| formula | system | theory | remark | result |
|---|---|---|---|---|
| SiBr2Cl2* ⟶ SiBr2Cl* + Cl* on the Si-terminated ZrSi2(021) surface (c < a < b) | - | r²SCAN+rVV10//rev-vdW-DF2 | the same calculation in rev-vdW-DF2 missed its lab check; DFT didn't follow the whole path | transition-state energy relative to the adsorbed reactant 0.25 eV; saddle-point energy with respect to the gaseous reactant -0.20 eV |
| the reaction CHNHC* → CHNC* + H* on Co/Si-terminated CoSi2(110) | - | rev-vdW-DF2 | this method missed its lab check | transition-state energy relative to the adsorbed reactant 0.66 eV |
| the reaction HCOOH* → COOH* + H* on Ir(211) precovered with 1.6 (Cp) per nm² | 1.82 nm² cell | RPBE//rev-vdW-DF2 | - | transition-state energy relative to the adsorbed reactant 0.20 eV; reverse activation barrier from the separately adsorbed products 1.35 eV |
| the reaction Al(CH3)3* → Al(CH3)2* + CH3* on Al-terminated Al3Ti(110) precovered with 17.1 Al per nm² | 1.4 nm² cell | r²SCAN+rVV10//rev-vdW-DF2 | the same calculation in rev-vdW-DF2 missed its lab check on clean surfaces' barriers; the surface itself rearranges | transition-state energy relative to the adsorbed reactant 0.28 eV; reverse activation barrier from the separately adsorbed products 0.49 eV; saddle-point energy with respect to the gaseous reactant -0.41 eV |
| dissociation of adsorbed PF2O into adsorbed PF2 and O on Rh(100) | - | r²SCAN+rVV10//rev-vdW-DF2 | the same calculation in rev-vdW-DF2 missed its lab check | transition-state energy relative to the adsorbed reactant 1.41 eV |
| reaction Rh(CH2CHCH2)* → Rh* + CH2CHCH2* on Si-terminated MnP-type RhSi(011) (axes b < a < c) precovered with 15.2 Si per nm² | surface cell area 1.58 nm² | RPBE//rev-vdW-DF2 | the saddle has no imaginary mode on a rigid slab; the surface itself rearranges | transition-state energy relative to the adsorbed reactant 0.30 eV; reverse activation barrier from the separately adsorbed products 0.38 eV |
| SiH2Cl2(ads) → SiHCl2(ads) + H(ads) on Si-terminated IrSi(011), axes b < a < c, at an F precoverage of 10.2 nm⁻² | surface cell area 1.57 nm² | RPBE//rev-vdW-DF2 | the surface itself rearranges; the layer rearranges into a lower form than its reference; an adsorbed state may be short-lived; it may split as it lands; the layer has a lower arrangement that the search missed; counts from the reactant's rearranged layer; the search may have missed a lower arrangement of the layer; may include a further rebuilding of the surface; the reactant is unbound in this method, so this means little | transition-state energy relative to the adsorbed reactant 0.63 eV |
| H2* → 2 H* on Al/Sc-terminated Al3Sc(111) with 8.6 Cl atoms per nm² preadsorbed | surface cell area 1.16 nm² | rev-vdW-DF2 | this method missed its lab check on clean surfaces' barriers | transition-state energy relative to the adsorbed reactant 0.56 eV; reverse activation barrier from the separately adsorbed products 1.08 eV; saddle-point energy with respect to the gaseous reactant 0.50 eV |
| reaction Al(CH3)* → Al* + CH3* on Al/Ir-terminated IrAl(110) precovered with 9.8 Al per nm² | surface cell area 1.02 nm² | r²SCAN+rVV10//rev-vdW-DF2 | the same calculation in rev-vdW-DF2 missed its lab check on clean surfaces' barriers; an adsorbed state may be short-lived; the search may have missed a lower arrangement of the layer | transition-state energy relative to the adsorbed reactant 0.38 eV |
| the reaction CH3Cl* → CH3* + Cl* on Cu(111) | - | r²SCAN+rVV10//rev-vdW-DF2 | the same calculation in rev-vdW-DF2 missed its lab check | transition-state energy relative to the adsorbed reactant 0.58 eV; saddle-point energy with respect to the gaseous reactant 0.13 eV |
| Cl–H bond scission in adsorbed HCl on Mo(110) with a Cl precoverage of 8.0 × 10^14 cm⁻² | surface cell area 1.12 nm² | RPBE//rev-vdW-DF2 | an adsorbed state may be short-lived; the layer rearranges into a higher form than its reference, and a lower one may exist; the saddle is mainly another motion than the bond's breaking | transition-state energy relative to the adsorbed reactant 0.81 eV |
| decomposition of surface-bound CH3OH to surface-bound CH3O and H on Ru(0001) with 9.8 coadsorbed CO per nm² | surface cell area 1.02 nm² | r²SCAN+rVV10//rev-vdW-DF2 | the same calculation in rev-vdW-DF2 missed its lab check on clean surfaces' barriers; the barrier may be too high, as the path starts above the reactants' lowest state | transition-state energy relative to the adsorbed reactant 1.05 eV; reverse activation barrier from the separately adsorbed products 1.53 eV; coverage-induced shift of the transition-state energy from its clean-surface value, both relative to the gas phase -0.05 eV |
| the reaction Si(CH3)3(OC(CH3)(CHC(CH3)(O)))* → acac* + Si(CH3)3* on Co(0001) | acac: acetylacetonate | rev-vdW-DF2 | this method missed its lab check | transition-state energy relative to the adsorbed reactant 1.09 eV; saddle-point energy with respect to the gaseous reactant -0.84 eV |
| Hf–Cl bond cleavage HfCl* → Hf* + Cl* on the Hf/N-terminated (100) face of HfN | - | optB88-vdW//rev-vdW-DF2 | the same calculation in rev-vdW-DF2 missed its lab check | transition-state energy relative to the adsorbed reactant 0.73 eV |
| reaction Cu(hfac)(vtms)* → Cu(vtms)* + hfac* on Al/Cu-terminated η2-CuAl(001) (axes b < c < a) | hfac: hexafluoroacetylacetonate, vtms: vinyltrimethylsilane, SiC5H12 | r²SCAN+rVV10//rev-vdW-DF2 | the same calculation in rev-vdW-DF2 missed its lab check; it probably has a faster way to split | transition-state energy relative to the adsorbed reactant 0.47 eV; saddle-point energy with respect to the gaseous reactant -3.51 eV |
| the reaction AlCl3* → AlCl2* + Cl* on Al-terminated Al3Ta(110) precovered with 8.6 CH3O per nm² | 1.4 nm² cell | r²SCAN+rVV10//rev-vdW-DF2 | the same calculation in rev-vdW-DF2 missed its lab check on clean surfaces' barriers; the surface itself rearranges; the layer rearranges into a lower form than its reference; it may split as it lands; the saddle has no imaginary mode on a rigid slab; counts from the reactant's rearranged layer; the top may be too high, as its layer is in a higher form than the reactant's | transition-state energy relative to the adsorbed reactant 1.37 eV |
| reaction acac* → CH3C(CH)O* + CH3CO* on Al/Ru-terminated RuAl(110) | acac: acetylacetonate | RPBE//rev-vdW-DF2 | - | transition-state energy relative to the adsorbed reactant 0.64 eV |
| splitting of surface-bound SiH2Cl2 into surface-bound SiH2Cl and Cl on the Co/Si-terminated (100) face of CoSi already carrying 4.3 PF3 adsorbates per square nanometer | surface cell area 1.17 nm² | RPBE//rev-vdW-DF2 | the barrier may be too low, as DFT didn't follow the whole path; the reactant is unbound in this method, so this means little | transition-state energy relative to the adsorbed reactant 1.02 eV |
| the reaction ScCp2* → Sc(cyclo[CCHCHCHCH])(Cp)* + H* on Sc/Si-terminated ScSi(010) (axes c < a < b) | - | optB88-vdW//rev-vdW-DF2 | the same calculation in rev-vdW-DF2 missed its lab check | transition-state energy relative to the adsorbed reactant 0.73 eV |
| the reaction Ta(NH3)(Cp)* → Ta(NH2)(Cp)* + H* on N-terminated ε-TaN(10-11) | - | r²SCAN+rVV10//rev-vdW-DF2 | the same calculation in rev-vdW-DF2 missed its lab check; the barrier may be far too high, as the path may not begin at the reactant's lowest pose | transition-state energy relative to the adsorbed reactant 1.02 eV |
| surface reaction CH3NH2_ads → CH3NH_ads + H_ads on tetragonal MoSi2(110) terminated by both Mo and Si atoms | - | rev-vdW-DF2 | this method missed its lab check | transition-state energy relative to the adsorbed reactant 1.43 eV; saddle-point energy with respect to the gaseous reactant 0.06 eV |
| reaction AlI3* → AlI2* + I* on Al-terminated γ-TiAl(110) precovered with 17.5 F per nm² | surface cell area 1.37 nm² | optB88-vdW//rev-vdW-DF2 | the same calculation in rev-vdW-DF2 missed its lab check on clean surfaces' barriers; the surface itself rearranges; the layer rearranges into a higher form than its reference, and a lower one may exist; it may split as it lands; the layer has a lower arrangement that the search missed; the layer rearranges into a lower form than its reference; the search may have missed a lower arrangement of the layer; may include a further rebuilding of the surface; the path may rise further; only an estimate, as no saddle converged | transition-state energy relative to the adsorbed reactant 0.54 eV |
| reaction Ni(Me-amd)2* → Ni(Me-amd)* + Me-amd* on Ni/Si-terminated NiSi(111) precovered with 1.3 Me-amd per nm² | 1.54 nm² cell, Me-amd: N,N'-dimethylacetamidinate | RPBE//rev-vdW-DF2 | the surface itself rearranges; the top lies below the separated reactants or products | transition-state energy relative to the adsorbed reactant -0.10 eV; saddle-point energy with respect to the gaseous reactant -1.20 eV; coverage-induced shift of the transition-state energy from its clean-surface value, both relative to the gas phase 1.01 eV |
| surface reaction SiHOCH(CH3)2_ads → SiOCH(CH3)2_ads + H_ads on Ti5Si3(0001), Si/Ti termination | - | r²SCAN+rVV10//rev-vdW-DF2 | the same calculation in rev-vdW-DF2 missed its lab check; run without spin, with rev-vdW-DF2's change with spin added; the program warned about an electronic state; the barrier may be too low, as DFT didn't follow the whole path | transition-state energy relative to the adsorbed reactant 0.75 eV |